Computed values

[Ni(C7H6N2)(H2O)5]²⁺ dissolved in water (octahedral, triplet, ligand bound by 1 ring N, protonated at ring N; ligand, in any protonation state: benzimidazole) was studied in B3LYP-D4/C-PCM with no outer waters, where its Ni–N(ring) bond length equals 2.039 Å, its r_min(Ni–O_water) equals 2.105 Å and its length of the longest nickel–water bond equals 2.112 Å. Within B3LYP-D4/C-PCM with no outer waters, [Ni(C2H4N4)(H2O)5]²⁺ dissolved in water (octahedral, triplet, ligand bound by 1 ring N, protonated at ring N; ligand, in any protonation state: 3-amino-1,2,4-triazole) is found to have a Ni–N(ring) bond length of 2.046 Å, a r_min(Ni–O_water) of 2.100 Å and a length of the longest nickel–water bond of 2.114 Å. [Ni(C3H4N2)(OH)(H2O)4]⁺(aq) (octahedral, triplet, ligand bound by 1 ring N, protonated at ring N; ligand, in any protonation state: imidazole) was studied in B3LYP-D4/C-PCM with no outer waters, where its Ni–N(ring) bond length equals 2.045 Å, its nickel–hydroxide bond length equals 2.007 Å, its r_min(Ni–O_water) equals 2.135 Å and its length of the longest nickel–water bond equals 2.189 Å.